Calculated properties

- ordered Ba0.5Sr0.5Se2Te in P21, superlattice with 2/2 periodicity: HSEsol calculated VBM–CBM gap 1.76 eV
- HfPd in P4/nmm: LDA (VWN) calculated VBM–CBM gap 0.00 eV
- Zr2C in P-3m1: SCAN+rVV10 calculated VBM–CBM gap 0.00 eV
- LaAuO2 in P63/mmc: DFT-r2SCAN calculated VBM–CBM gap 2.90 eV
- PdPtB in Pmn21, superlattice with 1/1 periodicity: N12-SX calculated VBM–CBM gap 0.00 eV
- LaNbVSi2C in P4/mmm, 1 + 1 superlattice: WC calculated VBM–CBM gap 0.00 eV
- ordered Sr0.5Ca0.5AgAs0.5P0.5 in P3m1, superlattice with 1/1 periodicity: DFT-HSE06 calculated VBM–CBM gap 0.60 eV
- CrFeIr2 in Pmm2: DFT-PBEsol calculated VBM–CBM gap 0.00 eV
- Ba2ZrPbO6 in C2/m: DFT-HSE06 calculated VBM–CBM gap 3.87 eV
- CuIrAl4 in P4/mmm, superlattice with 1/1 periodicity: HSE12s calculated VBM–CBM gap 0.00 eV
- ZrMnZn3Hg in R3m: PBEsol+DMFT calculated VBM–CBM gap 0.00 eV
- ordered Ta0.5Nb0.5Co2 in Pmma, superlattice with 2/2 periodicity: TM calculated VBM–CBM gap 0.00 eV
- HfCu in P4/nmm: DFT-HSE06 calculated VBM–CBM gap 0.00 eV
- HgAsP in Pbcm, superlattice with 2/2 periodicity: HSE03 calculated VBM–CBM gap 0.00 eV
- RbScSeS in Pm, superlattice with 1/1 periodicity: DFT-r2SCAN calculated VBM–CBM gap 1.91 eV
- ZrTaV4 in F-43m, superlattice with 1/1 periodicity: DFT-HSE06 calculated VBM–CBM gap 0.00 eV